Formula & Symmetry & Case & Method & Remark & Surface energy [J/m2] \\
\hline
tetragonal ZnMgSi₂P₄(103) & I4̄ & - & r2SCAN+rVV10 & may be polar & 1.17 \\
monoclinic RhSbAs(100) & P2₁/c & - & r2SCAN meta-GGA & - & 1.07 \\
Hf5Rh2In4 & Pbam & (130) surface & r2SCAN meta-GGA & - & 1.58 \\
tetragonal strontium oxyorthosilicate(301) & I4/mcm & - & r2SCAN meta-GGA & may be polar & 1.17 \\
rhombohedral Bi₆SeO₁₂(101̄0) & R3̄ & - & r2SCAN meta-GGA & - & 0.31 \\
LaAg2Sb2 & Cmcm & (111) surface & r2SCAN+rVV10 & - & 0.99 \\
orthorhombic SnHf₂Sc(001) & Cmcm & - & r2SCAN meta-GGA & - & 1.52 \\
monoclinic ScMgBaF₇(111̄) & P2₁/c & - & r2SCAN+U & - & 0.53 \\
monoclinic Cd₂Ag₃(112) & C2/m & - & r2SCAN meta-GGA & - & 0.81 \\
tetragonal Ta₃Ca₂Li₂O₁₀(101) & I4/mmm & - & r2SCAN meta-GGA & perhaps lowered by a distortion & 1.04 \\
AlTe & R3m & (11-20) surface & r2SCAN+rVV10 & - & 0.70 \\
Ni2GeO4 & Fd-3m & (310) surface & r2SCAN+U+rVV10 & - & 2.21 \\
Zr2CuSi4 & Cmcm & (010) surface & r2SCAN meta-GGA & - & 1.80 \\
orthorhombic Mo₅Nb(001) & Cmmm & - & r2SCAN+rVV10 & - & 3.28 \\
V2B & I4/m & (112) surface & r2SCAN meta-GGA & - & 3.54 \\
rhombohedral InNaCl₃(21̄1̄3) & R3 & - & r2SCAN meta-GGA & - & 0.19 \\